crystal	system	method	remark	ε(+1/0) − E_VBM(β-Ga2O3) [eV]
O_i near a-Al2O3 on β-Ga2O3(-201)	0.7 Å into the β-Ga2O3 from interface 1, bonded to 1 Al + 1 Ga + 1 O at charge +1, bonded to 3 Al at charge -2	HISS	one site in one model; the same calculation in HSE06 missed its lab check	1.78